Calculated properties

When AlCo₇FeTa₃ in P3m1 is calculated with DFT-PBEsol, the magnetic moment is 0.2 μB per atom.